DFT results

compound	symmetry	case	theory	remark	CBM effective mass [m_0]	measured
C23H12F3NO6Te4	P-1	-	MS-B86bl	doubtful	3.86	-
rh-In₂O₃	-	under uniaxial strain of -1.5% in the [11̄00] direction	DFT (r2SCAN)	-	0.19	unstrained In2O3 (Ia-3): electron mass 0.3 m_e (crystalline)
ordered GeSe₀.₂₅Te₀.₇₅	Pm	under uniaxial strain of -0.8% in the [100] direction	rev-vdW-DF2	doubtful: the cells may differ in a second way, such as a distortion that only some of them made, so their differences needn't come from the stated change	0.29	-
Ga2AlBN4	P-6m2	-	DFT-PBEsol	-	0.33	-
C₁₄H₁₄Cl₂HgN₂O	P1̄	-	PBEsol+D3(BJ)	doubtful	3.81	-
Kr	Fm-3m	at 8 GPa	rSCAN	-	0.35	Kr (solid, Fm-3m) at ambient pressure: electron mass 0.5 m_e (from Wannier series of methyl iodide impurity, impurity absorption spectra)
ordered Cd₀.₂Zn₀.₈Se₀.₂Te₀.₈	Imm2	-	DFT (r2SCAN)	-	0.11	-
ScSbSe3	-	sheet, +0.8% biaxial strain in its plane	DFT-PBEsol	-	0.19	-